Relaxed structures from a DFT study of interstitial H near the interface of Hf0.5Zr0.5O2/SiO2 on Si(001)

They can include metastable forms and reference structures, such as a clean host or a free molecule. Learned potentials proposed many of the starting structures, and made any amorphous part.

A periodic cell (H5Hf17O130Si122Zr16, charge -1), relaxed in r2SCAN:
290
Lattice="10.8885 0 0 0 10.8885 0 1.0861 -0.355 38.0228" pbc="T T T"
O 2.879 2.747 0.168
O 8.345 8.129 0.223
Si 4.051 3.881 0.285
Si 9.48 9.294 0.26
Si 1.612 1.752 0.421
Si 2.029 7.073 0.381
Si 4.138 9.408 0.417
Si 7.223 6.989 0.501
Si 7.53 1.82 0.569
Si 9.211 3.595 0.603
Si 0.269 8.175 1.537
Si 2.857 0.071 1.609
Si 8.51 0.043 1.714
Si 5.7 2.809 1.652
Si 3.053 5.485 1.723
Si 5.662 8.216 1.749
Si 8.339 5.401 1.795
Si 0.127 2.783 1.86
Si 4.305 1.394 2.969
Si 9.819 6.811 2.99
Si 1.564 9.546 2.994
Si 7.068 9.59 3.047
Si 1.592 4.173 3.07
Si 4.374 6.819 3.128
Si 9.814 1.308 3.195
Si 6.961 4.119 3.159
Si 5.662 0.042 4.38
Si 8.382 2.718 4.439
Si 2.962 2.751 4.37
Si 0.247 5.505 4.436
Si 2.945 8.202 4.383
Si 8.44 8.179 4.362
Si 0.292 -0.039 4.488
Si 5.681 5.482 4.53
Si 1.644 1.381 5.781
Si 7.018 1.371 5.779
Si 4.289 4.09 5.794
Si 9.771 4.101 5.77
Si 7.097 6.847 5.798
Si 1.606 6.854 5.779
Si 9.774 9.506 5.789
Si 4.322 9.552 5.758
Si 8.401 0.002 7.108
Si 0.253 2.734 7.124
Si 5.674 2.739 7.131
Si 2.951 5.478 7.128
Si 5.702 8.198 7.13
Si 2.988 0.025 7.153
Si 8.431 5.457 7.156
Si 0.244 8.166 7.158
Si 4.356 1.384 8.514
Si 9.759 1.363 8.469
Si 1.607 4.115 8.483
Si 7.039 4.088 8.49
Si 4.34 6.811 8.485
Si 9.786 6.81 8.53
Si 1.612 9.531 8.492
Si 7.071 9.547 8.498
Si 11.098 -0.021 9.823
Si 8.388 2.709 9.84
Si 3 2.784 9.83
Si 2.996 8.18 9.846
Si 5.736 0.027 9.855
Si 5.694 5.449 9.859
Si 11.143 5.441 9.871
Si 8.411 8.174 9.874
Si 1.61 1.375 11.065
Si 9.731 4.082 11.18
Si 1.634 6.814 11.202
Si 7.039 6.81 11.226
Si 4.402 9.535 11.185
Si 7.07 1.356 11.273
Si 4.365 4.102 11.267
Si 9.752 9.531 11.261
Si 3.013 0.076 12.394
Si 11.103 2.65 12.415
Si 3.011 5.511 12.595
Si 8.399 5.451 12.574
Si 5.731 8.189 12.624
Si 11.163 8.162 12.566
Si 8.37 -0.043 12.683
Si 5.726 2.72 12.651
Si 1.572 4.032 13.691
Si 1.725 9.584 13.737
Si 4.327 1.298 13.922
Si 9.838 1.308 13.906
Si 9.799 6.807 13.931
Si 7.085 4.091 14.02
Si 4.306 6.917 14.03
Si 7.058 9.482 14.157
Si 2.65 2.489 15.036
Si 0.594 0.147 15.147
Si 10.995 5.167 15.076
Si 8.797 2.93 15.2
Si 3.33 8.762 15.228
Si 5.144 10.394 15.242
Si 5.932 5.762 15.25
Si 8.319 7.85 15.461
O 1.603 1.356 15.576
O 9.901 4.065 15.668
O 7.134 6.764 15.708
H 0.901 5.789 16.156
O 3.05 3.309 16.367
O 8.3 2.114 16.523
O 11.232 10.218 16.547
H 5.415 -0.051 16.639
O 5.201 5.401 16.647
O 2.533 8.647 16.687
O 8.966 8.079 16.955
Si 1.322 9.356 17.543
O 6.617 3.551 17.793
Si 2.656 3.373 17.936
Si 7.959 2.673 18.015
Si 5.455 4.641 18.043
O 10.085 5.901 17.996
O 1.149 4.014 18.094
Si 9.831 7.49 18.218
O 11.273 8.233 18.228
O 9.319 3.436 18.495
O 3.981 4.147 18.488
O 2.701 1.904 18.583
Si 10.566 4.492 18.675
O 1.998 10.275 18.683
O 7.493 1.495 18.991
O 6.066 5.589 19.203
Si 2.089 0.764 19.551
O 9.049 7.739 19.634
O 0.58 1.26 19.909
O 6.654 10.063 20.002
H 2.632 4.376 20.234
O 10.733 4.743 20.247
Si 7.552 0.516 20.283
O 9.154 0.22 20.451
Si 6.326 5.172 20.771
O 2.955 0.584 20.889
Si 10.405 1.008 21.088
O 5.088 4.176 21.147
O 7.745 4.497 21.149
Si 9.184 7.979 21.249
Hf 5.955 8.779 21.341
Si 3.483 4.27 21.405
O 6.306 6.628 21.503
O 10.356 8.94 21.632
O 7.113 1.191 21.668
O 10.022 2.39 21.909
Zr 9.698 4.448 21.875
O 4.11 8.156 21.936
O 7.824 8.547 22.03
O 9.296 6.566 22.079
O 3.251 5.637 22.23
O 2.85 3.099 22.304
O 1.528 7.635 22.262
O 11.088 0.287 22.372
Si 2.997 7.168 22.566
O 5.419 10.226 22.615
Hf 3.127 1.03 22.84
O 11.283 4.774 23.184
Zr 0.677 9.225 23.194
O 2.588 9.932 23.338
Zr 7.525 6.578 23.368
O 4.909 1.904 23.488
Hf 6.59 0.852 23.563
O 1.605 1.819 23.852
O 6.432 4.931 23.924
Hf 10.458 1.561 24.014
O 8.849 4.866 23.964
O 8.43 1.956 24.066
O 5.838 7.561 24.09
O 3.321 7.236 24.22
Zr 4.452 9.196 24.227
Hf 1.884 3.857 24.269
O 3.854 4.254 24.481
Zr 10.431 6.029 24.786
O 8.687 7.447 24.804
O 11.442 7.856 24.766
O 10.614 10.636 24.809
O 6.233 10.168 24.938
O 3.698 0.413 25.076
Zr 7.564 3.603 25.134
Hf 4.985 5.837 25.09
O 10.948 3.1 25.336
O 6.504 1.746 25.517
O 1.396 5.515 25.523
Zr 4.47 2.454 25.558
O 2.578 2.894 26.11
Hf 2.137 7.378 26.128
O 3.692 8.868 26.139
O 5.669 4.056 26.202
O 6.681 6.318 26.398
O 8.55 9.792 26.567
O 9.766 6.022 26.66
O 3.774 6.146 26.666
Zr 6.74 -0.19 26.832
Hf 8.265 7.624 26.813
Hf 10.47 10.421 26.869
Zr 3.029 10.627 26.944
O 1.354 0.767 26.981
O 8.038 3.789 27.025
O 1.246 9.152 26.953
O 9.868 1.468 27.145
Hf 0.874 2.724 27.253
O 4.695 0.987 27.403
O 6.477 8.845 27.64
Zr 6.482 4.978 28.01
O 1.816 6.881 28.146
O 9.948 7.998 28.054
O 7.248 1.18 28.255
O 10.358 3.958 28.317
Hf 8.856 2.53 28.488
O 2.167 3.832 28.454
O 4.827 3.776 28.65
Zr 3.34 5.506 28.612
O 8.027 6.241 28.622
Hf 9.952 5.913 28.798
O 2.739 9.752 28.95
O 5.205 6.459 28.984
O 10.557 10.365 28.979
Zr 11.698 8.566 29.058
Zr 5.535 1.932 29.229
O 0.875 1.894 29.47
O 7.258 3.495 29.494
Hf 5.756 8.383 29.477
O 5.362 10.5 29.723
O 3.68 1.527 29.985
O 10.997 7.001 30.221
Hf 2.319 2.999 30.301
O 9.213 1.9 30.4
O 2.853 5.163 30.512
O 7.367 8.258 30.478
Hf 3.558 10.385 30.593
Zr 10.854 0.517 30.695
O 9.503 4.697 30.844
O 4.384 8.502 30.997
O 0.916 9.4 31.001
O 5.812 2.52 31.344
Zr 7.876 3.268 31.496
O 1.943 0.893 31.722
O 1.012 3.705 31.761
Si 7.682 8.458 32.044
Si 10.539 4.533 32.054
O 3.472 3.399 32.176
O 7.046 4.986 32.179
Hf 11.133 7.896 32.219
O 9.142 7.911 32.337
O 9.851 0.131 32.423
O 2.36 7.249 32.376
O 7.419 10.005 32.422
Si 4.808 2.626 32.614
Zr 2.475 5.207 32.576
O 11.187 5.847 32.726
O 7.771 1.752 32.785
O 3.201 9.871 32.814
O 6.479 7.643 32.872
Si 8.371 0.284 33.043
O 4.249 1.157 33.044
Hf 4.034 7.991 33.039
Si 2.741 0.506 33.1
O 4.711 5.988 33.082
O 9.745 3.624 33.186
Si 6.357 5.991 33.201
O 5.422 3.357 33.947
O 11.198 8.742 34.03
O 1.918 0.806 34.429
O 2.402 5.243 34.553
O 7.183 5.879 34.613
O 8.229 0.087 34.67
Si 9.972 3.47 34.83
O 3.4 7.67 34.928
O 11.497 2.913 35.187
O 8.787 2.539 35.387
O 9.632 4.942 35.404
O 9.257 7.501 35.36
Si 1.948 1.988 35.54
O 3.473 2.588 35.453
Si 5.1 2.841 35.467
Si 2.435 6.51 35.549
Si 10.754 8.176 35.456
O 6.185 1.617 35.646
Si 8.483 6.094 35.568
Si 7.795 1.278 35.664
O 11.82 7.034 35.881
O 5.436 3.855 36.711
O 10.797 9.277 36.694
O 1.868 1.299 37.014
O 2.881 5.926 37.009
O 7.864 6.03 37.077
O 8.144 0.807 37.168
H 5.877 9.619 37.231
H 10.799 3.673 37.308
O 4.143 7.914 37.978

A periodic cell (H5Hf17O130Si122Zr16, charge +1), relaxed in r2SCAN:
290
Lattice="10.8885 0 0 0 10.8885 0 1.0861 -0.355 38.0228" pbc="T T T"
O 2.852 2.744 0.195
O 8.32 8.126 0.248
Si 9.468 9.273 0.238
Si 4.035 3.865 0.268
Si 2.012 7.043 0.344
Si 1.589 1.738 0.399
Si 4.113 9.396 0.395
Si 7.519 1.804 0.536
Si 7.21 6.966 0.479
Si 9.194 3.588 0.58
Si 0.25 8.146 1.54
Si 2.834 0.056 1.608
Si 8.486 0.028 1.71
Si 5.682 2.784 1.65
Si 3.029 5.467 1.726
Si 5.637 8.198 1.735
Si 8.319 5.381 1.799
Si 0.097 2.768 1.854
Si 4.275 1.382 2.962
Si 9.79 6.797 2.985
Si 1.532 9.535 2.984
Si 7.037 9.576 3.029
Si 1.561 4.159 3.058
Si 4.342 6.813 3.117
Si 9.779 1.301 3.188
Si 6.929 4.106 3.151
Si 5.63 0.029 4.382
Si 2.929 2.737 4.379
Si 8.346 2.71 4.45
Si 0.211 5.488 4.444
Si 2.91 8.195 4.39
Si 8.403 8.167 4.369
Si 5.641 5.468 4.532
Si 0.255 10.836 4.489
Si 1.6 1.371 5.782
Si 6.977 1.362 5.78
Si 4.249 4.083 5.796
Si 9.73 4.094 5.775
Si 1.565 6.846 5.777
Si 7.052 6.837 5.796
Si 4.283 9.547 5.757
Si 9.733 9.499 5.788
Si 8.357 -0.006 7.121
Si 0.207 2.725 7.141
Si 5.63 2.73 7.147
Si 2.904 5.47 7.142
Si 5.655 8.189 7.143
Si 2.943 0.016 7.166
Si 8.383 5.449 7.17
Si 11.087 8.159 7.169
Si 4.302 1.38 8.523
Si 9.706 1.36 8.48
Si 1.553 4.114 8.492
Si 6.99 4.082 8.502
Si 4.288 6.807 8.494
Si 9.733 6.809 8.536
Si 1.561 9.527 8.501
Si 7.019 9.543 8.503
Si 11.043 -0.024 9.844
Si 2.941 2.782 9.85
Si 5.683 0.023 9.874
Si 8.335 2.704 9.872
Si 5.637 5.442 9.881
Si 11.083 5.44 9.892
Si 2.938 8.174 9.87
Si 8.353 8.171 9.892
Si 1.546 1.381 11.081
Si 9.67 4.088 11.206
Si 1.569 6.812 11.222
Si 6.978 6.81 11.237
Si 4.348 9.529 11.195
Si 7.005 1.355 11.297
Si 4.303 4.097 11.286
Si 9.687 9.533 11.273
Si 2.96 0.086 12.41
Si 11.045 2.658 12.461
Si 2.941 5.501 12.624
Si 8.322 5.451 12.615
Si 5.666 8.179 12.649
Si 11.088 8.16 12.591
Si 8.304 -0.046 12.712
Si 5.658 2.722 12.688
Si 1.511 4.036 13.744
Si 1.656 9.599 13.721
Si 9.753 1.326 13.929
Si 4.256 1.302 13.954
Si 9.718 6.811 13.957
Si 4.227 6.916 14.042
Si 6.99 4.108 14.062
Si 6.978 9.479 14.173
Si 0.522 0.163 15.149
Si 2.594 2.5 15.118
Si 10.924 5.181 15.12
Si 3.245 8.763 15.227
Si 8.703 2.947 15.253
Si 5.809 5.762 15.346
Si 5.071 10.395 15.272
Si 8.22 7.845 15.495
O 1.531 1.359 15.613
O 9.828 4.071 15.678
O 7.034 6.759 15.738
H 0.835 5.815 16.186
O 3.035 3.301 16.443
O 11.116 10.162 16.48
O 8.162 2.171 16.57
H 5.353 -0.063 16.669
O 5.047 5.448 16.736
O 2.426 8.607 16.651
O 8.862 8.102 16.97
Si 1.215 9.329 17.5
O 6.476 3.631 17.824
Si 2.564 3.39 18.007
O 9.977 5.908 17.952
Si 7.822 2.755 18.065
O 1.042 4 18.053
Si 5.293 4.689 18.153
Si 9.739 7.492 18.223
O 11.186 8.214 18.203
O 9.21 3.486 18.513
O 2.631 1.916 18.627
O 3.811 4.225 18.649
O 1.888 10.308 18.565
Si 10.481 4.517 18.661
O 7.334 1.602 19.049
O 5.934 5.628 19.29
Si 1.929 0.752 19.496
O 8.975 7.747 19.637
O 11.318 1.289 19.802
O 6.571 10.141 20.017
O 10.75 4.82 20.203
Si 7.468 0.589 20.304
O 9.063 0.257 20.365
Si 6.413 5.29 20.815
O 2.641 0.43 20.88
Si 10.299 1.048 21.023
O 7.864 4.635 21.032
Si 9.234 8.06 21.229
H 4.631 1.617 21.349
Hf 6.004 8.889 21.415
O 5.342 4.244 21.46
O 6.415 6.764 21.498
O 10.47 8.978 21.466
O 7.154 1.226 21.738
O 3.306 5.82 21.678
O 9.99 2.458 21.833
Zr 9.743 4.516 21.841
O 4.152 8.294 21.871
O 9.371 6.664 22.102
O 7.919 8.678 22.059
O 2.895 3.215 22.153
Si 3.941 4.428 22.209
O 1.573 7.708 22.189
O 10.915 0.302 22.326
Si 3.053 7.236 22.402
Hf 3.292 1.098 22.623
O 5.348 10.387 22.654
Zr 0.735 9.289 23.107
O 11.335 4.816 23.152
O 2.616 10.018 23.326
Zr 7.625 6.72 23.374
Hf 6.606 0.918 23.626
O 1.631 1.851 23.65
O 4.952 2.034 23.747
O 6.502 5.086 23.846
Hf 10.487 1.587 23.931
O 3.876 4.656 23.865
O 8.896 4.924 23.95
O 8.449 2.043 24.043
O 5.898 7.69 24.048
O 3.376 7.258 24.079
Hf 1.903 3.823 24.162
Zr 4.42 9.289 24.219
O 11.512 7.886 24.699
O 10.69 -0.195 24.784
Zr 10.484 6.065 24.756
O 8.769 7.515 24.837
O 6.314 10.187 24.932
Hf 5.064 5.987 25.003
Zr 7.554 3.668 25.059
O 3.784 0.312 25.199
O 11.044 3.097 25.272
O 1.43 5.506 25.478
O 6.649 1.709 25.649
Zr 4.583 2.248 25.83
O 2.73 3.041 25.924
O 5.629 4.081 25.963
Hf 2.17 7.342 26.052
O 3.745 8.759 26.133
O 6.735 6.324 26.35
O 9.827 6.027 26.646
O 3.793 6.055 26.552
O 8.679 9.777 26.592
Zr 6.876 -0.216 26.818
Hf 8.34 7.617 26.836
Hf 10.578 10.484 26.82
O 1.295 9.145 26.94
O 1.51 0.818 26.953
O 8.036 3.781 26.975
Zr 3.07 10.485 27.001
O 9.977 1.509 27.117
Hf 0.953 2.754 27.162
O 4.773 0.888 27.456
O 6.567 8.814 27.638
Zr 6.517 4.95 27.918
O 1.888 6.867 28.096
O 9.981 7.932 28.123
O 7.343 1.141 28.282
O 10.434 3.947 28.263
O 2.276 3.754 28.383
Hf 8.914 2.538 28.459
O 4.932 3.639 28.451
Zr 3.365 5.48 28.529
O 8.05 6.185 28.597
Hf 9.983 5.882 28.805
O 5.222 6.408 28.914
O 10.634 10.353 28.93
O 2.799 9.684 28.986
Zr 0.84 8.531 29.053
Zr 5.643 1.886 29.258
O 0.917 1.88 29.462
O 7.308 3.483 29.477
Hf 5.806 8.328 29.454
O 5.443 10.454 29.74
O 3.758 1.496 29.979
O 11.087 6.94 30.218
Hf 2.374 2.952 30.269
O 9.263 1.896 30.368
O 2.931 5.095 30.446
O 7.401 8.179 30.472
Hf 3.647 10.357 30.604
Zr 10.896 0.497 30.664
O 9.553 4.681 30.815
O 4.452 8.46 30.995
O 0.906 9.371 30.988
O 5.855 2.524 31.337
Zr 7.929 3.256 31.474
O 1.994 0.861 31.7
O 1.063 3.694 31.721
Si 10.589 4.512 32.027
Si 7.72 8.422 32.031
O 3.501 3.365 32.168
O 7.103 4.97 32.17
Hf 11.167 7.863 32.202
O 2.406 7.226 32.346
O 9.18 7.872 32.329
O 9.893 0.128 32.404
O 7.469 9.977 32.381
Zr 2.521 5.187 32.523
Si 4.843 2.608 32.603
O 11.23 5.818 32.72
O 7.802 1.731 32.758
O 3.254 9.846 32.8
O 6.519 7.622 32.88
Si 8.409 0.263 33.009
O 4.295 1.134 33.036
Hf 4.081 7.96 33.021
Si 2.783 0.481 33.081
O 4.75 5.957 33.052
O 9.787 3.597 33.153
Si 6.394 5.967 33.184
O 5.446 3.345 33.94
O 11.232 8.713 34.02
O 1.953 0.78 34.409
O 2.436 5.208 34.512
O 8.247 0.062 34.64
O 7.2 5.845 34.61
Si 9.998 3.444 34.795
O 3.434 7.634 34.915
O 11.519 2.89 35.174
O 8.816 2.514 35.364
Si 5.119 2.819 35.447
O 9.656 4.91 35.383
O 9.282 7.469 35.363
Si 10.783 8.138 35.434
Si 1.967 1.965 35.512
O 3.495 2.558 35.458
Si 8.508 6.06 35.545
Si 2.461 6.471 35.508
Si 7.816 1.256 35.625
O 6.207 1.602 35.637
O 11.85 7.001 35.871
O 5.439 3.827 36.709
O 10.81 9.238 36.686
O 1.865 1.28 36.996
O 2.897 5.885 36.985
O 8.154 0.786 37.142
O 7.888 5.992 37.063
H 5.846 9.611 37.21
H 10.795 3.682 37.296
O 4.111 7.904 37.982

A periodic cell (H5Hf17O130Si122Zr16, charge -1), relaxed in r2SCAN:
290
Lattice="10.8885 0 0 0 10.8885 0 1.0861 -0.355 38.0228" pbc="T T T"
O 2.855 2.73 0.165
O 8.314 8.118 0.217
Si 4.035 3.856 0.291
Si 9.465 9.267 0.261
Si 1.592 1.731 0.419
Si 2.005 7.04 0.372
Si 4.104 9.385 0.418
Si 7.205 6.965 0.498
Si 7.513 1.797 0.564
Si 9.184 3.578 0.603
Si 0.242 8.14 1.539
Si 2.825 0.049 1.613
Si 8.484 0.018 1.712
Si 5.676 2.777 1.653
Si 3.027 5.46 1.725
Si 5.631 8.189 1.741
Si 8.309 5.379 1.802
Si 0.099 2.76 1.855
Si 4.269 1.375 2.975
Si 9.784 6.791 2.998
Si 1.526 9.525 2.995
Si 7.031 9.57 3.043
Si 1.557 4.154 3.072
Si 4.338 6.802 3.129
Si 9.778 1.292 3.195
Si 6.924 4.098 3.16
Si 5.623 0.02 4.383
Si 2.922 2.732 4.376
Si 8.342 2.7 4.443
Si 0.208 5.484 4.443
Si 2.905 8.185 4.386
Si 8.397 8.161 4.367
Si 5.638 5.462 4.533
Si 0.251 10.829 4.489
Si 1.597 1.365 5.787
Si 6.972 1.356 5.783
Si 4.242 4.076 5.802
Si 9.724 4.085 5.777
Si 1.56 6.841 5.783
Si 7.049 6.831 5.804
Si 4.276 9.537 5.764
Si 9.727 9.493 5.794
Si 8.352 -0.011 7.114
Si 5.624 2.723 7.139
Si 11.09 2.718 7.132
Si 2.899 5.465 7.135
Si 5.649 8.182 7.138
Si 2.938 0.009 7.16
Si 8.379 5.442 7.164
Si 11.082 8.152 7.163
Si 4.298 1.372 8.523
Si 9.701 1.354 8.48
Si 1.547 4.108 8.49
Si 6.984 4.074 8.502
Si 4.281 6.799 8.496
Si 9.729 6.801 8.537
Si 1.555 9.52 8.503
Si 7.015 9.537 8.502
Si 11.038 -0.03 9.834
Si 2.936 2.777 9.836
Si 5.679 0.016 9.862
Si 8.329 2.698 9.86
Si 5.631 5.434 9.869
Si 11.077 5.431 9.883
Si 2.932 8.166 9.86
Si 8.348 8.164 9.88
Si 1.539 1.379 11.075
Si 9.663 4.08 11.205
Si 1.562 6.801 11.219
Si 6.974 6.801 11.232
Si 4.342 9.526 11.19
Si 7 1.349 11.291
Si 4.297 4.09 11.28
Si 9.682 9.525 11.269
Si 2.957 0.083 12.384
Si 11.037 2.653 12.444
Si 8.316 5.445 12.598
Si 2.935 5.491 12.612
Si 5.66 8.171 12.629
Si 11.082 8.155 12.575
Si 8.299 -0.051 12.697
Si 5.652 2.714 12.674
Si 1.507 4.02 13.742
Si 1.651 9.602 13.705
Si 4.247 1.295 13.943
Si 9.743 1.326 13.925
Si 9.71 6.807 13.95
Si 4.226 6.904 14.034
Si 6.983 4.102 14.057
Si 6.972 9.47 14.161
Si 0.513 0.16 15.115
Si 2.588 2.481 15.103
Si 10.913 5.172 15.096
Si 8.695 2.947 15.234
Si 3.239 8.753 15.193
Si 5.058 10.378 15.246
Si 5.805 5.756 15.323
Si 8.208 7.839 15.474
O 1.526 1.344 15.621
O 9.819 4.069 15.686
O 7.024 6.753 15.747
H 0.82 5.805 16.168
O 3.037 3.276 16.44
O 11.09 10.151 16.448
H 5.328 -0.082 16.647
O 8.161 2.176 16.569
O 2.415 8.599 16.627
O 5.049 5.436 16.725
O 8.846 8.095 16.964
Si 1.199 9.325 17.454
O 6.481 3.633 17.851
Si 2.569 3.382 17.995
O 9.973 5.907 17.961
Si 7.828 2.754 18.058
O 1.047 3.997 18.057
Si 5.291 4.692 18.141
Si 9.732 7.495 18.205
O 11.179 8.217 18.187
O 9.214 3.482 18.526
O 1.863 10.314 18.522
O 2.631 1.919 18.646
O 3.811 4.223 18.644
Si 10.485 4.514 18.65
O 7.346 1.604 19.055
O 5.922 5.639 19.287
Si 1.904 0.74 19.468
O 8.983 7.75 19.635
O 11.299 1.297 19.784
O 6.571 10.143 20.02
O 10.754 4.818 20.2
Si 7.476 0.587 20.302
O 9.067 0.236 20.352
Si 6.414 5.301 20.803
O 2.567 0.375 20.867
Si 10.293 1.046 21.01
O 7.867 4.65 21.03
Si 9.246 8.061 21.224
H 4.609 1.624 21.332
Hf 6.014 8.897 21.42
O 5.354 4.258 21.467
O 6.421 6.771 21.498
O 10.485 8.972 21.471
O 3.318 5.834 21.681
O 7.201 1.207 21.752
O 9.985 2.457 21.822
Zr 9.746 4.518 21.827
O 4.161 8.303 21.871
O 2.884 3.243 22.146
O 9.38 6.666 22.104
O 7.931 8.678 22.059
Si 3.948 4.437 22.203
O 1.583 7.712 22.201
O 10.898 0.301 22.322
Si 3.065 7.247 22.407
Hf 3.314 1.115 22.526
O 5.358 10.389 22.661
Zr 0.755 9.307 23.105
O 11.333 4.819 23.152
O 2.637 10.02 23.343
Zr 7.629 6.722 23.368
Hf 6.607 0.93 23.62
O 1.624 1.871 23.623
O 4.949 2.033 23.767
Hf 10.498 1.6 23.916
O 3.885 4.661 23.863
O 6.506 5.09 23.857
O 8.455 2.065 24.05
O 8.899 4.935 23.956
Hf 1.91 3.821 24.148
O 3.386 7.266 24.085
O 5.905 7.693 24.052
Zr 4.423 9.307 24.229
Zr 10.492 6.077 24.747
O 11.518 7.903 24.703
O 10.707 -0.177 24.789
O 8.77 7.524 24.837
O 6.334 10.198 24.933
Hf 5.067 5.993 25.005
Zr 7.564 3.676 25.066
O 3.807 0.297 25.246
O 11.049 3.103 25.276
O 1.433 5.517 25.474
O 6.66 1.716 25.658
Zr 4.587 2.248 25.823
O 2.733 3.045 25.918
O 5.635 4.086 25.978
Hf 2.175 7.347 26.055
O 3.754 8.754 26.151
O 6.738 6.336 26.36
O 9.834 6.041 26.643
O 3.795 6.054 26.556
O 8.693 9.786 26.597
Zr 6.891 -0.198 26.815
Hf 8.348 7.625 26.834
Hf 10.594 10.495 26.82
O 1.525 0.824 26.969
O 8.044 3.791 26.985
O 1.305 9.152 26.952
Zr 3.085 10.484 27.023
O 9.988 1.516 27.128
Hf 0.962 2.761 27.155
O 4.788 0.907 27.475
O 6.574 8.834 27.645
Zr 6.524 4.959 27.923
O 1.89 6.871 28.1
O 9.987 7.94 28.129
O 7.355 1.151 28.29
O 10.446 3.958 28.264
O 2.285 3.758 28.383
Hf 8.925 2.549 28.468
O 4.937 3.663 28.478
Zr 3.373 5.487 28.536
O 8.059 6.193 28.601
Hf 9.993 5.891 28.805
O 5.226 6.426 28.918
O 10.643 10.361 28.936
O 2.808 9.685 29.011
Zr 0.844 8.537 29.063
Zr 5.65 1.897 29.264
O 0.922 1.889 29.473
O 7.318 3.491 29.484
Hf 5.81 8.343 29.459
O 5.455 10.469 29.757
O 3.763 1.505 29.984
O 11.092 6.943 30.22
Hf 2.38 2.962 30.272
O 9.271 1.903 30.373
O 2.93 5.103 30.449
O 7.404 8.183 30.476
Hf 3.661 10.369 30.623
Zr 10.902 0.503 30.672
O 9.561 4.685 30.817
O 4.465 8.473 31.007
O 0.898 9.374 30.999
O 5.857 2.535 31.343
Zr 7.935 3.263 31.484
O 1.998 0.86 31.705
O 1.068 3.697 31.727
Si 10.593 4.514 32.033
Si 7.724 8.422 32.036
O 3.505 3.371 32.17
O 7.106 4.979 32.171
Hf 11.171 7.868 32.221
O 2.41 7.23 32.348
O 9.183 7.869 32.325
O 9.896 0.136 32.409
O 7.477 9.978 32.384
Zr 2.524 5.189 32.537
Si 4.846 2.614 32.613
O 7.802 1.729 32.749
O 11.235 5.82 32.723
O 3.254 9.848 32.809
O 6.524 7.625 32.887
Si 8.412 0.267 33.018
O 4.297 1.132 33.022
Hf 4.082 7.962 33.036
Si 2.784 0.485 33.091
O 4.755 5.962 33.053
O 9.787 3.601 33.154
Si 6.4 5.969 33.194
O 5.447 3.346 33.949
O 11.222 8.721 34.028
O 1.952 0.783 34.413
O 2.446 5.216 34.515
O 8.245 0.068 34.644
O 7.203 5.844 34.614
Si 9.999 3.445 34.805
O 3.433 7.634 34.916
O 11.521 2.89 35.166
O 8.81 2.514 35.351
O 3.494 2.559 35.442
O 9.655 4.914 35.38
O 9.278 7.47 35.352
Si 1.968 1.964 35.528
Si 5.119 2.822 35.466
Si 2.461 6.473 35.528
Si 10.776 8.144 35.45
Si 7.816 1.257 35.643
O 6.206 1.599 35.63
Si 8.506 6.062 35.564
O 11.844 6.996 35.851
O 5.441 3.826 36.718
O 10.812 9.235 36.695
O 1.868 1.276 36.999
O 2.889 5.889 36.994
O 8.161 0.792 37.147
O 7.883 5.991 37.069
H 5.839 9.602 37.231
H 10.764 3.653 37.304
O 4.104 7.897 37.976
